{"formula": "clean Si(111)-2×2 with adatoms", "case": "band of the Si-H stretch of SiH bonded to four Si (one mode per cell) at the reacting site after the step SiH3CH3(g) → SiH2CH3* + H* (at an adatom and the nearest rest atom (bare Si and bare Si)), cell covering 1.5 square nanometres", "xc": "PBEsol", "remark": "the product may have lower forms", "harmonic frequency [1/cm]": 2040}
{"formula": "alpha-quartz silicon(IV) oxide", "case": "N in an interstitial position, charge +1, C1 symmetry, local vibrational mode: the only one, mainly a stretch of O-N", "xc": "HSE06 at r2SCAN's lattice", "remark": "its lab check passed, but had no case like this", "harmonic vibrational frequency [1/cm]": 1742}